crystal	case	functional	remark	initial-state O 1s binding-energy shift (relative to its element's mean in the defect-free film) [eV]	initial-state O 1s binding-energy shift (relative to the same atom without the defect) [eV]
amorphous 1:3:2 indium-gallium-zinc oxide	O atom (bonded to 1 Ga and 2 Zn; 3.04 Å from the defect) at an O vacancy with one H 3.9 Å away (charge -1; as H on metal; the missing O was bonded to 2 Ga and 1 Zn; the metals nearest to the vacant site are Zn at 1.2 Å, Ga at 1.8 Å, Ga at 2.2 Å, Zn at 3.1 Å and Zn at 3.6 Å)	r2SCAN	not checked against measurements; a learned potential made the glass; metals trap two of the electrons, and in HSE06 such forms are almost never as stable as charge +1; includes a lasting rearrangement of the glass; without the cell's charged background, about 0.2 eV higher per unit of positive charge; with the core hole its sign may differ	-0.70	0.01